rev-vdW-DF2 predicts that SiF3I adsorbate on NbSi2(10-12), Si-terminated has a d_min(I–Nb), adsorbate I to surface Nb of 3.12 Å, an intra-adsorbate F–Si bond length of 1.58 Å and an intra-adsorbate Si–I bond length of 2.47 Å.